Calculated properties

crystal & space group & theory & average volume per atom [Å³ per atom] \\
\hline
Ca1 Mg1 Se4 Zn2 & P1 & MACE-MPA-0 (machine-learned potential) & 27.8 \\